We ran DFT (r2SCAN) on FLuO₃Th in #166 and found that its ρ is 9.63 g/cm^3, its energy above the convex hull of competing phases is 38 meV atom⁻¹ and its E_coh is 7.41 eV atom⁻¹.
We ran r2SCAN+rVV10 on Rh2WO7 in Pc and found that its ρ is 7.66 g/cm^3, its energy above the convex hull of competing phases is 44 meV atom⁻¹, its E_coh is 5.49 eV atom⁻¹ and its Fermi-level density of states is 0.22 per eV per atom.
When Cs₂EuF₆K in #225 is calculated with hybrid DFT (HSE06), the calculated direct band gap is 5.35 eV.
When InPbS₄Ti in #62 is calculated with DFT (r2SCAN), the compression modulus is 67 GPa.
We ran DFT (r2SCAN) on GeMn₆Si in #123 and found that its calculated VBM–CBM gap is 0.00 eV.
When TiV2O5 in Cmcm is calculated with r2SCAN+U, the net magnetic moment μ is 0.00 Bohr magnetons per atom.
When AlLaMnO₄ in #1 is calculated with r2SCAN+U, the ΔEf is -3.17 eV atom⁻¹.
We ran DFT (r2SCAN) on Ga₂O₅Pd in #166 and found that its net magnetic moment μ is 0.00 Bohr magnetons per atom.
We ran DFT (r2SCAN) on Au₂IrO₅Pt₂ in #31 and found that its ΔEf is -0.49 eV atom⁻¹.
When GaNaSn in #216 is calculated with r2SCAN+rVV10, the modulus of elasticity in shear is 22 GPa and the Young's modulus is 54 GPa.
When C₄CaLi₂ in #62 is calculated with DFT (r2SCAN), the compression modulus is 51 GPa.
We ran r2SCAN+rVV10 on GeMnS₃ in #20 and found that its cell volume per atom is 22.5 Å³ per atom.